Calculated properties

CsRb2SbSe4 (I-4, #82) | r²SCAN+rVV10 | conduction-band density-of-states effective mass: 1.1 m_e | effective DOS Nc (T = 300 K): 2.9e+19 per cm³ | energy separation to the next conduction band: 1.62 eV | hole effective mass mp*: 2.2 m_e | hole DOS effective mass: 5.2 m_e | Nv at 300 K: 3e+20 per cm³